[DFT-PBEsol] tetragonal CuAl2 in I4/mcm, sulfur atoms randomly occupying aluminum lattice sites, 2.9 defects per 100 lattice sites, i.e. 4% of the Al sublattice (remark: many defects may have changed form on relaxing): d_min(S–S) = 3.25 Å, shortest S–Cu distance = 2.31 Å, shortest S–Al distance = 2.35 Å, d_min(Cu–Cu) = 2.38 Å, shortest Cu–Al distance = 2.40 Å, d_min(Al–Al) = 2.62 Å